crystal & symmetry & case & functional & remark & result \\
\hline
quartz (SiO₂) & P3₂21 & H–H complex (Hᵢ–Hᵢ), charge state -1, total spin 1/2, approximate point group C2 & DD-PBE0 on HSE06 geometries & this charge is never the stable one & total spin population on the H atoms 0.82 electrons; total spin population on the O atoms 0.13 electrons; total spin population on the Si atoms 0.05 electrons \\
monoclinic HfO2 & P21/c & Ti on Hf's site next to interstitial H, charge 0, spin 1/2, about C1 symmetry & PBEsol on HSE06 geometries & - & total spin population on the H atoms 0.01 electrons; total spin population on the Hf atoms 0.06 electrons; total spin population on the O atoms 0.11 electrons; total spin population on the Ti atoms 0.82 electrons \\
sinoite (Si₂N₂O) & - & vacancy–H complex (Vac_O–Hᵢ), charge state -2, total spin 1/2, approximate point group C1 & PBEsol on HSE06 geometries & - & total spin population on the H atoms 0.04 electrons; total spin population on the N atoms 0.26 electrons; total spin population on the O atoms 0.08 electrons; total spin population on the Si atoms 0.62 electrons \\
Si & - & Pd–H complex (Pd_Si–Hᵢ), charge state 0, total spin 1/2, approximate point group C1 & DFT-HSE06 & - & total spin population on the H atoms 0.02 electrons; total spin population on the Pd atoms 0.18 electrons; total spin population on the Si atoms 0.79 electrons \\